First-principles data

HSE gives Fe_i in aluminum nitride (charge +1, 3 unpaired electrons) a d(Fe–N) for the 3 closest N atoms of 2.06 Å, a spring constant along the Fe–N axis for each of the 3 nearest N atoms of 7.8 eV/Å², a d(Fe–Al) for the 3 closest Al atoms of 2.22 Å, a spring constant along the Fe–Al axis for each of the 3 nearest Al atoms of 10.1 eV/Å², an iron–nitrogen separation for the 4th to 6th closest neighbouring nitrogen atoms of 2.38 Å and a radial spring constant between iron and the 4th to 6th closest nitrogen atoms of 0.9 eV/Å².